DFT results

compound  symmetry  system  theory  remark  result
SrMg₂Au  #63  (110) slab, 12.3 Å thick film  HSE06  -  calculated band-gap energy 0.00 eV
Nb2GaC MAX phase  P63/mmc  N substituting for C, 1 in 8  LDA  doubtful: it includes the strain energy of another functional's geometry  substitution energy -1.45 eV
Hf₃Zr₃CN₅  #25  O at the N position (ON) (site 3 of 5), on 1 of 10 sublattice sites  r²SCAN+rVV10  -  substitution energy -1.48 eV
Rh₉BiP₅  #1  intermediate defect pair  r2SCAN  doubtful: it includes the strain energy of another functional's geometry  energy change ΔE on forming the pair from isolated defects 0.539 eV
Co₃Pt₅  #65  neutral Co-site vacancy (VCo) (next to 4 Co and 8 Pt), calculated in a cell of 32 atoms  PBEsol  -  electronic DOS in a window of about ±0.4 eV centered on the Fermi energy 1.250 states/eV per atom; spin polarization ratio near the Fermi energy -44.86 %; total spin moment per cell 27.69 μB; maximum local spin moment 1.964 μB
MgZnGeSiAs₄  #82  -  PBEsol  -  average volume per atom 23.0 Å³ per atom
MoSeTe  -  P substituting for Te in a sheet, 1 in 12  r²SCAN+D3(BJ)  -  total spin moment per cell 1 μB; maximum local spin moment 0.244 μB
LaFeAl₁₁  #2  -  SCAN  -  electronic DOS in a window of about ±0.4 eV centered on the Fermi energy 0.439 states/eV per atom
TlPb₅Sn₂S₄Se₄  #1  close dopant pair  vdW-DF-cx  doubtful: it includes the strain energy of another functional's geometry  energy change ΔE on forming the pair from isolated defects 0.119 eV
Ca₂ScPd₃  #123  (110) slab, 9.5 Å thick film  r2SCAN  -  avg. NN distance rNN 2.781 angstrom; slab thickness between the outermost nuclei 7.767 angstrom; smallest interatomic separation 2.648 angstrom
h-YInO₃  -  Ca at the Y position (CaY) (site 2 of 2), on 1 of 6 sublattice sites  r2SCAN  -  length of lattice vector a 6.315 angstrom; c 12.28 angstrom; average distance from the impurity site to the 7 nearest atoms 2.449 angstrom; ΔV_atom/V_atom 0.587 %
ordered GaP₀.₂₅As₀.₇₅  #156  neutral As-site vacancy (VAs) (site 1 of 6), calculated in a cell of 48 atoms  HSE06  doubtful  total spin moment per cell 1 μB; maximum local spin moment 0.125 μB
ZrAgZn2  Fm-3m  (110) surface, 11.3 Å film  LDA (VWN)  -  calculated band-gap energy 0.00 eV
Ca₂LaFeO₆  #148  -  r2SCAN  not the ground state  calculated widest gap in the density of states around EF 1.262 eV; calculated ε(lowest unoccupied) − ε(highest occupied) 1.262 eV
IrGa₂O₆  #58  (010) slab, 10.3 Å thick film  r2SCAN  -  surface energy 1.33 J m⁻²
LiTaO₂  #194  (11-20) slab, 7.2 Å thick film  LDA  -  VBM depth below vacuum 3.12 eV
Sc3SeS2  Immm  -  PBEsol  -  average volume per atom 17.9 Å³ per atom
Ti₉ZnIn₂  #123  neutral Ti-site vacancy (VTi) (site 3 of 4), supercell size: 24 atoms, reference: pure elements  HSE06  doubtful: it includes the strain energy of another functional's geometry  formation energy E_f 1.69 eV
scheelite CaWO₄  -  Mn at the Ca position (MnCa), Mn doping level: 12.5%  PBEsol  -  calculated widest gap in the density of states around EF 2.928 eV; calculated ε(lowest unoccupied) − ε(highest occupied) 2.928 eV
HfNb3O8  R-3m  -  SCAN+rVV10  doubtful: the average over energy may be far from the value at the Fermi level itself, and can even change the other way  electronic DOS in a window of about ±0.4 eV centered on the Fermi energy 0.625 states/eV per atom
V₁₂Al₃Ge  #47  Zn at the Al position (Zn(Al)) (site 2 of 2), on 1 of 6 sublattice sites  PBEsol  -  substitution energy 0.67 eV
La₂Pd₄P₃  #5  neutral P on the Pd site (PPd) (4-fold site), calculated in a cell of 36 atoms  PBEsol  -  electronic DOS in a window of about ±0.4 eV centered on the Fermi energy 0.320 states/eV per atom
YbCuBi  #186  (10-10) slab, 4.0 Å thick film  HSE06  -  EA 3.25 eV
Co₂AgCu  #139  (100) slab, 5.3 Å thick film  r2SCAN  doubtful  electronic DOS in a window of about ±0.2 eV centered on the Fermi energy 0.562 states/eV per atom; spin polarization ratio near the Fermi energy -52.45 %
Zn₂Ga₂Al₃  #2  -  r²SCAN-L  -  electronic DOS in a window of about ±0.4 eV centered on the Fermi energy 0.364 states/eV per atom
Ta₂Ir₂AlSb  #122  -  PET-MAD-S 1.6 (machine-learned potential)  without LO-TO splitting  ω_max(Γ) 329 cm⁻¹
Ca2Mg3La  P4/mmm  (101) surface, 11.1 Å film  r2SCAN  -  surface energy 0.79 J m⁻²
Ca₂Mg₃Ag  #194  Pb at the Ag position (PbAg), on 1 of 6 sublattice sites  LDA  -  electronic DOS in a window of about ±0.4 eV centered on the Fermi energy 0.601 states/eV per atom
Cs4NiO4  C2/m  -  HSE06  -  formation energy -1.00 eV per atom
RuIr₄Co₃  #123  (110) slab, 3.7 Å thick film  HSE06  -  electronic DOS in a window of about ±0.2 eV centered on the Fermi energy 0.579 states/eV per atom; spin polarization ratio near the Fermi energy -16.72 %; maximum local spin moment 2.248 μB
ordered Sr₀.₇₅Ca₀.₂₅O  #221  -  DD-PBE0  -  calculated widest gap in the density of states around EF 5.909 eV; calculated ε(lowest unoccupied) − ε(highest occupied) 5.909 eV
SrAg₂TeS  #63  -  PBEsol  -  calculated band-gap energy 0.51 eV